Computed values

r2SCAN-D4//ωB97X-D3(BJ) run on the gas-phase dissociative electron attachment e⁻ + MoOCl(NEtMe) → MoOCl + NEtMe⁻ (remark: not checked against measurements; a ground state's spin is unsure) finished: thermochemical threshold energy at 0 K = 2.78 eV
r2SCAN-D4//ωB97X-D3(BJ) run on the gas-phase dissociative ionization e⁻ + MoO2Cl(NEtMe) → MoOCl(NEtMe) + O⁺ + 2 e⁻ (remark: not checked against measurements; a ground state's spin is unsure) finished: thermochemical threshold energy at 0 K = 20.49 eV
PBE0-D3(BJ)//ωB97X-D3(BJ) run on the gas-phase dissociative ionization e⁻ + SnMeI3 → SnI3⁺ + CH3 + 2 e⁻ (remark: not checked against measurements) finished: thermochemical threshold energy at 0 K = 10.23 eV
CCSD(T)//ωB97X-D3(BJ) run on dissociative electron attachment to gas-phase ZnH(OH) yielding Zn(OH)⁻ + H (remark: not checked against measurements) finished: thermochemical threshold energy at 0 K = 1.92 eV
PBE0-D3(BJ)//ωB97X-D3(BJ) run on gas-phase dissociative ionization e⁻ + GaMe(OH)2 → Ga(OH)2 + CH3⁺ + 2 e⁻ (remark: not checked against measurements) finished: thermochemical threshold energy at 0 K = 13.13 eV
r2SCAN-D4//ωB97X-D3(BJ) run on gas-phase ion-pair formation e⁻ + InCl2(dmp) → InCl2⁻ + dmp⁺ (rearranged) + e⁻, dmp: 3-dimethylaminopropyl (remark: not checked against measurements) finished: thermochemical threshold energy at 0 K = 5.18 eV
CCSD(T)//ωB97X-D3(BJ) run on fragmentation of gaseous Mo(C2H4) into Mo⁻ and C2H4 upon electron attachment (remark: not checked against measurements) finished: thermochemical threshold energy at 0 K = 0.02 eV
r2SCAN-D4//ωB97X-D3(BJ) run on polar dissociation of an isolated CHFI2 molecule to CHFI⁺ and I⁻ by electron impact (remark: not checked against measurements) finished: thermochemical threshold energy at 0 K = 7.12 eV
B2GP-PLYP-D3(BJ)//ωB97X-D3(BJ) run on gas-phase dissociative ionization e⁻ + MoCl3(NCMe) → MoCl2(NCMe)⁺ (rearranged) + Cl + 2 e⁻, NCMe: acetonitrile (remark: not checked against measurements) finished: thermochemical threshold energy at 0 K = 10.49 eV
B2GP-PLYP-D3(BJ)//ωB97X-D3(BJ) run on gas-phase dissociative ionization e⁻ + Ir(CO)(CNMe) → Ir(CNMe) + CO⁺ + 2 e⁻, CNMe: methyl isocyanide (remark: not checked against measurements) finished: thermochemical threshold energy at 0 K = 16.43 eV
CCSD(T)//ωB97X-D3(BJ) run on gas-phase dissociative electron attachment e⁻ + tBuNH2 → tBu⁻ + NH2, parent molecule: tert-butylamine (remark: not checked against measurements) finished: thermochemical threshold energy at 0 K = 3.64 eV
ωB97M-V//ωB97X-D3(BJ) run on dissociative electron attachment to gas-phase ReO2(OH) yielding ReO(OH)⁻ + O (remark: not checked against measurements) finished: thermochemical threshold energy at 0 K = 5.06 eV